{"compound": "Sb6SSe4Te4", "space_group": "Cm, no. 8", "system": "neutral vacancy on the Se sublattice (3-fold site), 30-atom cell, μi = μi(pure element)", "method": "r²SCAN+D4", "remark": "doubtful: it includes the strain energy of another functional's geometry", "energy of formation [eV]": 1.47}
{"compound": "Pb3S2Se", "space_group": "Immm, no. 71", "system": "(010) facet, thickness t = 6.0 Å", "method": "HSEsol", "calculated band gap [eV]": 1.96}
{"compound": "cuprostibite (Cu2Sb)", "system": "(001) facet, thickness t = 6.2 Å", "method": "LDA", "remark": "doubtful: it includes the strain energy of another functional's geometry", "E_surf [J/m^2]": 0.72}
{"compound": "CuPt-ordered GaP0.5As0.5", "method": "HSE06@PBE", "calculated lowest direct band-gap energy E_dir [eV]": 1.488, "lab value": "GaP0.5As0.5 (alloy, F-43m): smallest direct gap 2.04 eV (polycrystal, 1e+17 carriers per cm³, 300 K, electroreflectance)"}
{"compound": "Sc2In3AlN6", "space_group": "C2/m, no. 12", "system": "(010) facet, thickness t = 4.8 Å", "method": "r2SCAN", "mean nearest-neighbour (NN) spacing [Å]": 2.123, "height difference between the highest and lowest nuclei in the film [Å]": 3.212, "minimum atomic pair distance r_min [Å]": 2.069}
{"compound": "cristobalite SiO2", "space_group": "P4_12_12, no. 92", "system": "(100) facet, thickness t = 5.0 Å", "method": "SCAN", "remark": "doubtful: it includes the strain energy of another functional's geometry", "E_surf [J/m^2]": 0.82, "lab value": "SiO2 (phase not stated): mean surface energy 0.2577 J/m² (powder, filler surface in air, sum of dispersion and polar components, gravimetric wetting measurement)"}
{"compound": "TaSi2", "space_group": "P3_112, no. 151", "method": "PBEsol", "lattice constant a [Å]": 4.765, "c-axis lattice parameter [Å]": 6.555}
{"compound": "MgCu2-type CaAl2", "method": "r2SCAN", "lattice constant a [Å]": 7.985, "lab value": "a = 8.04 Å (C15 (Cu2Mg type), diffraction)"}
{"compound": "Na2Au3", "space_group": "Immm, no. 71", "system": "(100) facet, thickness t = 9.5 Å", "method": "PBE", "N(E) within ~0.2 eV of EF [states/eV per atom]": 0.195}
{"compound": "ordered WS1.5Se0.5", "space_group": "P-6m2, no. 187", "system": "Cl at the S position (site 3 of 3), substitution level 1/18", "method": "PBE+D3(BJ)", "lattice constant a [Å]": 3.183, "c-axis lattice parameter [Å]": 24.58, "⟨d⟩ from the doped site to its 3 NNs [Å]": 2.510, "volume change per atom [%]": -0.115}
{"compound": "rock-salt BaTe", "space_group": "Fm-3m", "system": "Bi substituting for Te, 1 in 16", "method": "r2SCAN", "lattice constant a [Å]": 7.073, "⟨d⟩ from the doped site to its 6 NNs [Å]": 3.574, "volume change per atom [%]": 0.364}
{"compound": "Ta4Zn5", "space_group": "I4/mmm", "system": "neutral Zn vacancy (14-fold site), 27-atom cell, Ta-rich", "method": "PBE", "energy of formation [eV]": 1.75}